PBEsol at r2SCAN's lattice gives As on Ga's site next to C on As's site in zinc-blende GaAs in F-43m (charge +1, C3v symmetry) a d(C–As) at the defect (64-atom host supercell, 1 k-point) of 2.029 Å.